First-principles data

1. CoNi2Pd3 intermetallic (space group R32): SevenNet-0 (machine-learned potential) formation energy per atom 0.1 eV/atom
2. La3B2C2O2 (space group C2/m): TM formation energy per atom -1.4 eV/atom